surface reaction CH2C(O)NC_ads → CHC(O)NC_ads + H_ads on single-crystal Ru(10-15) by r2SCAN+rVV10//rev-vdW-DF2 (remark: the same calculation in rev-vdW-DF2 missed its lab check) -> reaction barrier measured from the adsorbed reactant 0.73 eV
adsorbate-free Cu(111), one impact of a neutral 50 eV Ar atom, perpendicular impact on a slab at 0 K, lateral offsets of 0.71 and 1.90 Å from two uppermost Cu atoms, depth positive below the highest host atom and negative above by r2SCAN molecular dynamics (remark: one trajectory, not a mean) -> E_kin,slab(t = 0.6 fs) 0.00 eV, E_kin,slab(t = 4.6 fs) 0.00 eV, E_kin,slab(t = 8.7 fs) 0.00 eV, E_kin,slab(t = 12.8 fs) 0.00 eV, E_kin,slab(t = 17.7 fs) 0.26 eV, E_kin,slab(t = 20.7 fs) 4.78 eV
amorphous InGaZnO4 with no adsorbates or capping groups, etch step CF3I(g) → CF3 (on 1 O) + I (on 2 Zn) (CF3I breaking its C-I bond), 1.16 nm² slab model by transition-state theory on HSE06-D3(BJ)//r2SCAN+rVV10 (remark: not checked against measurements; one patch of a glass that a learned potential made) -> log₁₀[r(1 Torr, 250 °C)/s⁻¹] for reaction from the gas phase (r per free site) -6.8, log₁₀[r(1 Torr, 600 °C)/s⁻¹] for reaction from the gas phase (r per free site) -3.4, log10 of the rate constant in s⁻¹ for reaction from the adsorbed state at 25 °C -17.8, log10 of the rate constant in s⁻¹ for reaction from the adsorbed state at 250 °C -4.7, log10 of the rate constant in s⁻¹ for reaction from the adsorbed state at 600 °C 2.2
amorphous In-Ga-Zn oxide (In:Ga:Zn = 4:2:3), O atom (bonded to 1 In, 1 Ga and 1 Zn; to 1 In, 2 Ga and 1 Zn without the defect; 2.45 Å from the defect) at an O vacancy holding one H (charge +1; as H on metal; the missing O was bonded to 1 In, 1 Ga and 1 Zn; nearest metals Ga at 2.0 Å, Zn at 2.0 Å, In at 2.2 Å, In at 3.2 Å and In at 3.3 Å) by r2SCAN meta-GGA (remark: such values missed their lab check; a learned potential made the glass; includes a lasting rearrangement of the glass) -> C_Q(¹⁷O) 4.80 MHz, quadrupolar asymmetry parameter ηQ 0.27
threefold-coordinated Si atom (O_3≡Si•) near the interface of SiO2 on Si(111) (model 2), 1.2 Å into a-SiO2 from interface 1, EF = E_VBM(Si), H2 molecule reference by r2SCAN meta-GGA (remark: one site in one model; a nearby site is lower; a lower state of another sort isn't counted; not checked against measurements) -> E_f from the H-passivated site, q = -1 3.21 eV
diamond cubic silicon, complex of C at an interstitial site and Sn at a substitutional site, charge 0, atom: Si with 1 C at 1.79 Å, 3 Si at 2.32 to 2.64 Å and 1 Sn at 2.67 Å, 1.8 Å from the defect by r2SCAN ΔSCF (remark: such values missed their lab check; one k-point can split like atoms by about 0.3 eV; the frozen core may make Si's shifts 10 to 20% too large) -> Si 2p core-level shift relative to the perfect crystal 0.22 eV, initial-state component of the silicon 2p XPS chemical shift, referenced to the defect-free host 0.18 eV, final-state relaxation contribution to the Si 2p BE shift from the perfect-lattice value 0.04 eV
F_O defect in a-Ga-Zn-O (Ga/Zn = 5/1), for EF at the conduction band minimum and ½F2 and ½O2 reservoirs, at the oxygen site formerly bound to gallium at 1.82, 1.84 and 1.95 Å by HISS (remark: a learned potential made the glass; not checked against measurements; one site in one model; may include the glass's own relaxation) -> formation energy in charge state +1 1.02 eV
amorphous 5:1:3 indium-gallium-zinc oxide, O atom (neighbours Zn at 2.08 Å (which has 4 O), In at 2.14 Å (5 O), In at 2.15 Å (5 O), In at 2.28 Å (6 O); 2.69 Å from the defect) at an O vacancy (charge 0; the missing O was bonded to 2 In and 2 Zn; nearest metals In at 1.4 Å, Zn at 1.8 Å, Zn at 2.6 Å, In at 2.6 Å and Zn at 3.1 Å) by LAK with a full core hole on r2SCAN geometries (remark: such values missed their lab check; a learned potential made the glass) -> ΔE_onset (O K-edge XAS, relative to the same atom without the defect) -0.18 eV, O K-edge XANES centroid shift (same atom, with defect minus without) -0.15 eV